Computed values

| Formula | Space group | System | Method | Remark | Result |
|---|---|---|---|---|---|
| Ho₅Tm₃Os₂Al₂ | F4̄3m, No. 216 | - | r2SCAN | - | shear modulus μ 25 GPa; Young modulus 67 GPa |
| Cu₂HgTeI₂ | Cmc2₁, No. 36 | - | HSE06 | - | calculated energy band gap 2.01 eV |
| Ac₄Al₃CrO₁₂ | P4/mmm, No. 123 | - | r2SCAN | - | shear modulus μ 132 GPa; Young modulus 325 GPa |
| CaLa₂Al₃O₉ | P3̄c1, No. 165 | - | r2SCAN | the magnetic order is undecided | maximum local magnetic moment 0.12 μB; magnetisation μ_0M 0.07 T; absolute value of the spin polarization at E_F 64 %; energy gain of the FM state over the most stable alternative spin configuration 1 meV per magnetic atom |
| 3R-copper gallium oxide | - | (011̄2) slab, slab: large | the study of adsorption in HSE06+D4 (starting from r2SCAN's structures) | - | CO adsorption energy (HSE06+D4) -0.37 eV |
| Y₂Mg₇Sn | P4/mmm, No. 123 | - | r2SCAN | - | net spin moment 0.00 μ_B/atom |
| ErCu₂Al₃ | P6/mmm, No. 191 | - | r2SCAN | - | B_0 111 GPa |
| GdIn₃₁As₃₂ | P4̄3m, No. 215 | - | r2SCAN+rVV10 | the magnetic order is undecided | maximum local magnetic moment 7.02 μB; magnetisation μ_0M 0.05 T; energy gain of the FM state over the most stable alternative spin configuration 0.0 meV per magnetic atom |
| indium sulfide bromide (InSBr) | R3m, No. 160 | - | HSE06+D3 | - | calculated energy band gap 3.07 eV |
| Li₃CuAl₂O₄F₂ | P3̄m1, No. 164 | - | r2SCAN | - | net spin moment 0.00 μ_B/atom |
| HfNb3In10 | Amm2 | slab: large | r2SCAN | −1.11 eV on another face | H adsorption energy (r2SCAN) -0.46 eV |
| mullite-type Bi₂Al₄O₉ | - | - | r2SCAN | - | net spin moment 0.00 μ_B/atom |